1. reaction Co(iPr-amd)2* → Co(CH3CH(CH3)NC(CH3)NC(CH3)CH3)(iPr-amd)* + H* on Co/Si-terminated CoSi(100) precovered with 0.6 iPr-amd per nm², 1.56 nm² cell, iPr-amd: N,N'-diisopropylacetamidinate: harmonic transition-state theory on RPBE//rev-vdW-DF2 (remark: an adsorbed state may be short-lived; DFT didn't follow the whole path; may be too fast, as any rise to the separated fragments isn't counted; may be bound too weakly, as this method favours another spin; the reactant is unbound in this method, so this means little) log10 of the forward rate constant in s⁻¹ (200 °C) -4.3, log10 of the forward rate constant in s⁻¹ (300 °C) -1.4, log10 of the forward rate constant in s⁻¹ (400 °C) 0.7
2. antipolar orthorhombic (Pbca) Hf0.5Zr0.5O2 with Y on 3.12% of the cation sites and P on 3.12% of the cation sites, stress-free, one quasi-random Hf15Zr15YPO64 cell: r2SCAN+rVV10 (remark: not checked against measurements) shortest edge of the pseudocubic cell 5.019 Å, middle edge of the pseudocubic cell 5.091 Å, longest edge of the pseudocubic cell 5.260 Å
3. reaction of [Ge(H2O)4]²⁺ with C4H4O6²⁻ in water to give [Ge(C4H4O6)(H2O)] and 3 H2O, ligand, in any protonation state: L-tartrate: LC-ωPBE-D3(BJ)/SMD//B3LYP-D4 with no outer waters (remark: the same calculation in ωB97M-V/SMD missed its lab check; the method's mean absolute error on like measurements is 10.4 log units) log10 of the binding constant at 25 °C 29.0
4. Nb-Al compound NbAl3 in No. 139, Cl bound to the Al vacancy, lowest-energy Al site, Cl coordinated by 4 Nb and 8 Al: RPBE on rescaled r2SCAN geometries (remark: not checked against measurements) binding energy of interstitial Cl to the vacancy (positive if they attract, without zero-point energy) 4.03 eV, binding energy of interstitial Cl to the vacancy (positive if they attract, with zero-point energy from r2SCAN) 4.06 eV
5. clean m-HfO2(-111), recoil ejection of O from the surface, O atom 1.94 Å below the topmost atom, with 4 O-Hf bonds to the surface, 13.7 eV recoil along the outward surface normal, 1.31 nm² cell, 0 K, single trajectory: r2SCAN molecular dynamics magnetic moment within the O's atomic spheres (at 4.26 fs) 0.00 μB, magnetic moment within the O's atomic spheres (at 8.87 fs) 0.00 μB, magnetic moment within the O's atomic spheres (at 13.15 fs) 0.00 μB, magnetic moment within the O's atomic spheres (at 19.19 fs) 0.77 μB, magnetic moment within the O's atomic spheres (at 26.17 fs) 0.89 μB, magnetic moment within the O's atomic spheres (at 32.69 fs) 0.96 μB
6. reaction MoO2(acac)2* → MoO2(acac)* + acac* on Mo(321), acac: acetylacetonate: harmonic transition-state theory on r2SCAN+rVV10//rev-vdW-DF2 (remark: the same calculation in rev-vdW-DF2 missed its lab check on barriers; the barrier may be far too high, as the path may not begin at the reactant's lowest pose; no saddle, as the path falls straight to the products) log10 of the forward rate constant in s⁻¹ (200 °C) 6.6, log10 of the forward rate constant in s⁻¹ (300 °C) 7.8, log10 of the forward rate constant in s⁻¹ (400 °C) 8.7, log10 of the backward rate constant in s⁻¹ (300 °C, per site at unit coverages) -10.1
7. HfO2:Ba (6.25 cat%) in the monoclinic P21/c phase with compensating V_O on 3.12% of sites, film constrained in plane to the (111) net of the polar phase, biaxially strained by +2%, own lowest-energy orientation, alloy modeled by one Hf30Ba2O62 SQS: r2SCAN+rVV10 (remark: the monoclinic phase is strongly distorted) density 9.555 g/cm³, effective polar phonon frequency 256 cm-1
8. baddeleyite (O2Zr), gallium at the zirconium position, spin magnetic moments of 2 and 1 μB in charge states +1 and 0, respectively, metastable in charge state 0: HISS (remark: the same atoms are lower as another defect; the host itself traps this carrier about as well; this method missed its lab check) transition level above valence band (+1/0) 1.17 eV, transition level below conduction band (+1/0) 4.96 eV
9. aqueous Sn(OH)3-OSn(OH)3 + HF + H3O⁺ reaction (Sn–O cleavage, SnO2 cluster model), route starting with metal binding of the new group, in 1 M pre-associated etchant with 3 extra explicit solvent waters: PBE0-D3(BJ)/SMD//B3LYP-D4 (remark: this method missed its lab check; includes the metal's uptake of water; the metal may hold too few waters; forms with a further bridge, which can be much lower, were left out) Gibbs energy of the reactant complex relative to the separated reactants (25 °C) -94.1 kJ/mol, Gibbs energy of the first transition state relative to the separated reactants (Sn-F forms and 2 H transfers, 25 °C) -60.6 kJ/mol, Gibbs energy of the product complex relative to the separated reactants (25 °C) -107.1 kJ/mol
10. an N vacancy near the interface of SiO2 on GaN(1-100), 0.5 Å into the GaN from interface 1, at a site bonded to 3 Ga + 1 Si: r2SCAN (remark: one site in one model; a metastable level in HSE06; includes a wider rearrangement of the stack; the same calculation in HSE06 missed its lab check) transition level above valence band of GaN (+2/+1) 0.82 eV
11. amorphous Ga-Zn oxide (Ga:Zn = 1:2), O atom (bonded to 1 Ga and 3 Zn; 3.16 Å from the defect) at an O vacancy holding two H (charge 0; as two H on metals; the missing O was bonded to 4 Zn; nearest metals Zn at 1.6 Å, Zn at 1.8 Å, Zn at 2.3 Å, Zn at 2.6 Å and Zn at 3.4 Å): HSE06 on r2SCAN geometries (remark: such values missed their lab check; a learned potential made the glass) quadrupole coupling C_Q of ¹⁷O 3.34 MHz
12. a-InGaZnO (In:Ga:Zn = 4:2:3), O atom (bonded to 1 In, 1 Ga and 2 Zn; 3.97 Å from the defect) at interstitial H (charge +1; as a hydroxyl; nearest metals In at 2.6 Å, In at 2.7 Å, In at 2.8 Å, In at 2.9 Å and Ga at 3.1 Å): LAK on r2SCAN geometries (remark: such values missed their lab check; a learned potential made the glass) quadrupole coupling C_Q of ¹⁷O -2.27 MHz